First-principles data

tritin tetroxide (100) surface in P2$_{1}$/c, No. 14
functional: DFT (r2SCAN)
ionisation energy: 5.36 eV

Ga2Se5 in C2/m, (20-1) surface
functional: r²SCAN+rVV10
ionisation energy: 5.52 eV

MgCdZn$_{2}$Te$_{4}$ (102) surface in I$\bar{4}$2m, No. 121
functional: DFT (r2SCAN)
ionisation energy: 5.62 eV

molybdenum(VI) oxide (011) surface in Cmcm, No. 63
functional: DFT (r2SCAN)
ionisation energy: 8.13 eV
experimental value: MoO3 (Pnma): ionisation energy 9.5 eV

Li3SbSe4 in Pmn21, (010) surface
functional: r²SCAN+rVV10
ionisation energy: 6.16 eV

Cs$_{3}$BiV$_{2}$O$_{8}$ (0001) surface in P$\bar{3}$m1, No. 164
functional: DFT (r2SCAN)
ionisation energy: 5.46 eV

β-germanium disulfide (001) surface
functional: r²SCAN+rVV10
ionisation energy: 6.73 eV

Cd3SiO5 in P42/mcm, (110) surface
functional: DFT (r2SCAN)
ionisation energy: 5.09 eV

Sr$_{2}$HfSi$_{8}$O$_{20}$ (001) surface in I422, No. 97
functional: DFT (r2SCAN)
ionisation energy: 2.97 eV

Cs$_{2}$(N$_{3}$)Br (100) surface in I4/mmm, No. 139
functional: r²SCAN+rVV10
ionisation energy: 4.81 eV

Ga$_{2}$GeTe$_{4}$ (0001) surface in R$\bar{3}$m, No. 166
functional: r²SCAN+rVV10
ionisation energy: 4.45 eV

CuGeP14 in P-1, (01-1) surface
functional: DFT (r2SCAN)
ionisation energy: 5.35 eV